At the r2SCAN+rVV10 level, the reaction Mg-O + HCl → Mg-Cl + H-O of one molecule with one Mg-O bond in amorphous MgSiO3 (at one 2.1 Å bond picked as typical, with the attacked Mg bonded to 5 O, and the leaving O to 1 Si and 3 Mg at angles of 89°, 94° and 141° to the bond, in the product) (remark: a learned potential made the glass; other bonds change too; the molecule falls apart with no barrier) shows a distance between the attacked Mg and the leaving O of 3.18 Å, a Mg–Cl distance (attacked atom to the molecule's Cl) of 2.38 Å, a separation of the migrating hydrogen from the molecule-derived chlorine of 3.37 Å and an O···H distance (leaving atom to transferred atom) of 0.99 Å.